Computed values

Task: estimate the DFT (PBEsol) result for monoclinic Hg₆SeSTe₄ (space group Cm).
Answer: formation energy per atom -0.13 eV/atom

Task: estimate the hybrid DFT (HSE06) result for Ba4Si2Te7S (space group Pm) (remark: doubtful: it includes the strain energy of another functional's geometry).
Answer: formation energy per atom -1.32 eV/atom

Task: estimate the SevenNet-0 (machine-learned potential) result for tetragonal ordered NiGa₀.₈Al₀.₂ (space group P4/mmm) (remark: doubtful: it relaxed to a cell whose proportions differ from the given one's by over 8%).
Answer: formation energy per atom -0.44 eV/atom

Q: What does DFT (r2SCAN) give for orthorhombic Mg₂GeSiN₄ (space group Pmn2₁)?
A: The formation energy per atom is -1.00 eV/atom.